Within SevenNet-0 (machine-learned potential), the (11-20) surface of B2PSb (P3m1) (8.7 Å film) is found to have a surface energy of 0.6 J/m².
A sheet of Th2SeS5 (Pm) (2 layers) was studied in rVV10 (remark: doubtful), where its ionization potential equals 6.3 eV.
The (110) surface of CuPt (P4/mmm, no. 123) (slab thickness = 5.9 Å) was studied in DFT (PBE), where its surface energy equals 1.7 J/m².
Within DFT (PBEsol), the (001) surface of diamond-cubic Ge (Fd-3m) (5.8 Å film, hydrogen-capped) is found to have an ionization potential of 5.1 eV.